DFT results

Calculations on AgZnGaS3 (space group No. 122) with r2SCAN yield a ΔE_f of -0.73 eV per atom.